{"formula": "free-standing (101) slab of tetragonal (P42/nmc) ZrO2 with 6 cation layers", "case": "indexed on a 3.6 × 3.6 × 5.2 Å cell, with 2 H2O taken up on each face, doped with 1 Ge for Zr per 45 Å² cell, dopants in the second cation layer", "xc": "r²SCAN on r²SCAN+rVV10 geometries", "remark": "the same calculation in r2SCAN+rVV10 missed its lab check", "segregation energy from the film's middle (negative if favorable) [eV per Ge]": -0.268}
{"formula": "free-standing (101) slab of tetragonal (P42/nmc) Hf0.5Zr0.5O2 with 6 cation layers", "case": "indexed on a 3.6 × 3.6 × 5.2 Å cell, Hf and Zr in alternate planes, with 2 H2O taken up on each face, doped with 1 Ge for Hf per 45 Å² cell, dopants in the second cation layer at the face with the higher vacuum level before doping", "xc": "r²SCAN on r²SCAN+rVV10 geometries", "remark": "the same calculation in r2SCAN+rVV10 missed its lab check", "segregation energy from the film's middle (negative if favorable) [eV per Ge]": -0.281}